Computed values

[PET-OMat-S (machine-learned potential)] InYAl2N4 (space group P3m1), +1.5% biaxial strain in the (0001) plane: energy relative to the unstrained structure = 4.250 meV per atom, average in-plane stress (tensile positive) = 3.170 GPa
[MACE-MPA-0 (machine-learned potential)] tetragonal YFeCd₅ (space group P4/mmm, #123), ε_biax = +1.6% in the (110) plane (remark: not the ground state): energy relative to the unstrained structure = 2.919 meV per atom, average in-plane stress (tensile positive) = 1.271 GPa
[r2SCAN+rVV10] trigonal Ti₂SnPtS₈ (space group P3m1, #156), ε_biax = -0.8% in the (0001) plane: energy relative to the unstrained structure = 1.678 meV per atom, average in-plane stress (tensile positive) = -1.535 GPa
[PBEsol] tetragonal CaAgTeF (space group P4/nmm, #129), under uniaxial strain of -0.5% in the [001] direction: energy relative to the unstrained structure = 0.079 meV per atom, longitudinal stress in uniaxial tension (+) or compression (−) = -0.243 GPa
[PBEsol] α2-trititanium aluminide, ε_biax = -0.5% in the (11-20) plane: energy relative to the unstrained structure = 0.503 meV per atom, average in-plane stress (tensile positive) = -1.078 GPa
[MACE-MPA-0 (machine-learned potential)] tetragonal Au₃TaTe₄ (space group P-42m, #111), ε_biax = +2% in the (001) plane: energy relative to the unstrained structure = 2.875 meV per atom, average in-plane stress (tensile positive) = 0.721 GPa
[PBEsol] rhombohedral Ag₂CuAl₄ (space group R3m, #160), ε_biax = -2% in the (0001) plane: energy relative to the unstrained structure = 7.174 meV per atom, average in-plane stress (tensile positive) = -3.662 GPa
[PET-MAD-S 1.6+D3(BJ) (machine-learned potential)] rhombohedral stannic sulfide (SnS₂) (space group R-3m, #166), ε_biax = +1.5% in the (10-10) plane: energy relative to the unstrained structure = 2.552 meV per atom, average in-plane stress (tensile positive) = 1.135 GPa